First-principles data

Crystal; System; Theory; Remark; Gallium-69 hyperfine parameter along the principal axis of weakest coupling [MHz]; Gallium-69 hyperfine parameter along the principal axis of second-strongest coupling [MHz]; ⁶⁹Ga principal hyperfine coupling constant (largest in magnitude) [MHz]
gallium mononitride; Mo_Ga, charge +2, spin 1/2, about Cs symmetry, nucleus: Ga with 4 N at 1.91 to 2.02 Å, 3.25 Å from the atom with the most spin, mean of 2 alike; HSE06; the isotropic part lacks core polarization; 55.1; 55.4; 69.1